Simulation summary

## CsCd2F6 [P-31m]
r2SCAN results
states at the Fermi level per eV per atom of its element (Cd 4d): 0.42
states at the Fermi level per eV per atom of its element (F 2p): 0.57

## FrEuMo2O8 [P-3m1]
r²SCAN+U results
mean Bader charge (Fr): 0.93 e
mean Bader charge (Eu): 2.24 e
mean Bader charge (Mo): 2.76 e
mean Bader charge (O): -1.09 e

## TmMo6Se8 [R-3]
r2SCAN results
plasma frequency: 1.26 eV
rms Fermi velocity: 1.55 ×10⁵ m/s
resistivity times mean free path: 51.3 ×10⁻¹⁶ Ω m²
lowest plasma frequency: 0.86 eV
highest plasma frequency: 1.80 eV
resistivity times mean free path along best axis: 25.3 ×10⁻¹⁶ Ω m²

## Mg2BN2Cl [#61]
r2SCAN results
elastic constant (C11): 102 GPa
elastic constant (C12): 54.1 GPa
elastic constant (C13): 45.4 GPa
elastic constant (C22): 136 GPa
elastic constant (C23): 83.3 GPa
elastic constant (C33): 116 GPa

## Cu2BaGe2O7 [#62]
r2SCAN results
gap slope with pressure: 3.3 meV/GPa
theoretical gap slope with log volume: -0.26 eV
theoretical least direct gap slope with log volume: -0.35 eV
log moment slope with log volume: 0.15
hydrostatic bulk modulus: 79.5 GPa

## CrScI6 [#162]
r²SCAN+U+rVV10 results
theoretical least direct gap: 1.23 eV
theoretical band gap with spin-orbit coupling: 1.00 eV

## SnZnAu2 [#11]
r2SCAN results
formation energy: -0.12 eV/atom

## VIn2ScO6 [#146]
r²SCAN+U results
electrons per atom (filled shells, Sc 3d): 1.2
band centre from the valence band top (filled shells, Sc 3d): -4.35 eV
electrons per atom (filled shells, In 5s): 0.5
band centre from the valence band top (filled shells, In 5s): -6.45 eV
electrons per atom (filled shells, In 5p): 0.7
band centre from the valence band top (filled shells, In 5p): -4.76 eV

## YSi [#62]
r2SCAN results
reflectance (450 nm): 45 %
reflectance (550 nm): 42 %
reflectance (633 nm): 42 %
reflectance (650 nm): 43 %

## CeRbCs2Cl6 [#225]
r²SCAN+U shifted to the HSE06 gap results
onset of direct absorption at 10 per μm: 7.88 eV
direct absorption at 589 nm: 0.00 per μm
efficiency of an ideal solar cell 0.5 μm thick by direct absorption: 0.0 %

## CeRbSeS [#160]
r²SCAN+rVV10 results
theoretical least direct gap: 0.91 eV

## RuAl2 [Fddd]
r2SCAN results
electron mass (along c): 0.91 m_e
electron mass (along b): 1.5 m_e
electron mass (along a): 2.1 m_e

## Pt [Fm-3m]
r2SCAN results
nearest neighbours (Pt–Pt): 2.79 Å

## IrY6Cl10 [#2]
r²SCAN+rVV10 results
states at the Fermi level: 0.094 per eV per atom

## Zn4Rh2GeSi [#187]
r2SCAN results
remark: metallic, and in good metals electrons carry most of the heat
electronic thermal conductivity by Wiedemann Franz at 300 K (PBEsol): 39 W/(m K)
bulk over shear modulus: 2.38
longitudinal sound speed: 5.32 km/s
transverse sound speed: 2.76 km/s
mean sound speed: 3.09 km/s
Debye temperature: 375 K
minimum lattice thermal conductivity: 1.0 W/(m K)

## V2CaBa2O8 [#166]
HSE06 results
theoretical band gap: 5.39 eV